Calculated properties

Crystal & Space group & Method & Remark & net magnetization [μB/atom] \\
\hline
MnRu2Li & Fm-3m & MS-B86bl & not the ground state & 0.5 \\
Fe4CoSi2 & R-3m & GGA-PBEsol & - & 1.1 \\